Simulation summary

Within r2SCAN+rVV10 with HSE06 band edges, interstitial Se in Sc2GeSe4 (space group Fd-3m) (in the growth that favours it most) (remark: further charges may be stable) is found to have a formation energy with Fermi level at valence band top (charge 0) of 1.13 eV and a formation energy with Fermi level at valence band top (charge -2) of 2.18 eV.